When CuPt-ordered Ga0.5Al0.5As in R3m, no. 160 (-1.5% biaxial strain in the (0001) plane) is calculated with SevenNet-0 (machine-learned potential), the energy relative to the unstrained cell is 4.237 meV/atom and the mean in-plane stress, positive in tension is -1.950 GPa. When zircon-type lutetium orthovanadate in I4_1/amd, no. 141 (+2.4% uniaxial strain along [001], other dimensions held) is calculated with r2SCAN+D3(BJ)-ATM+SOC, the energy relative to the unstrained cell is 7.018 meV/atom and the uniaxial stress, positive in tension is 7.145 GPa.